Computed values

r2SCAN+rVV10 gives the reaction OH* + EtSH → SEt* + H2O (surface group's replacement) on hydroxylated α-Al2O3(0001), with 15.3 bridging OH per nm² (1.37 nm² cell) (remark: not checked against measurements; a lower path may exist; the path ends above the lowest product, and the step's own rise may be far lower; the product isn't quite the equation's) an overall kinetic barrier for reaction and desorption (largest cumulative climb between any state and a later one) of 3.06 eV. RPBE on rescaled rev-vdW-DF2 geometries predicts that inward diffusion of H at the ferromagnetic Co(0001) surface (θ_H = 10.5 nm⁻² (5 atoms/cell), least-bound adatom, IS: lowest on-surface minimum, FS: lowest subsurface minimum at depth ≤ 2.15 Å, rest of the adlayer still adsorbed) (remark: not checked against measurements) has an overall barrier height excluding zero-point energy of 0.74 eV. RPBE on rescaled rev-vdW-DF2 geometries gives C out-diffusion at Si-terminated ZrSi₂(021) (b > a > c, C at 1.6 atoms nm⁻², initial state the most stable site ≤ 2.58 Å deep, final state the most stable surface site) (remark: not checked against measurements; a host atom moved far off its site) an overall barrier height excluding zero-point energy of 0.96 eV. rev-vdW-DF2//r2SCAN+rVV10 predicts that the ligand transfer Cl* + Htfac → tfac* + HCl (tfac = trifluoroacetylacetonate), which hands tfac to a top Cu atom (originally bonded to 3 Cl) on CuCl(110) (1.60 nm² cell) (remark: r2SCAN+rVV10 missed its lab check on barriers; includes a rearrangement after desorption; no saddle was found; the whole slab distorted, so it may not be the real surface) has an overall barrier height with desorption, max(Ej − Ei) for state j after state i of 1.89 eV. rev-vdW-DF2//r2SCAN+rVV10 gives the etch step *AsH2 + *AsH → *As + AsH3(g) (AsH3 forming from AsH2 and a neighbouring AsH; once the site has reacted with 3 HBr) on bare (110)-oriented GaAs substrate (1.35 nm² surface cell) (remark: not checked against measurements; a better way to the gas may need less; the initial surface may have a lower form) an overall barrier height (greatest energy of any state above any preceding one, desorption steps included) of 1.18 eV. BEEF-vdW on rescaled rev-vdW-DF2 geometries gives H migration toward the surface in the Al-terminated γ-TiAl(110) slab (indices of the four-atom cell, the most weakly bound atom of an adsorbed layer of 10.2 H atoms/nm² (7 per cell), with the others left on the surface, from its most stable site up to 2.15 Å deep to that on the surface) (remark: not checked against measurements) an overall barrier height excluding zero-point energy of 0.75 eV.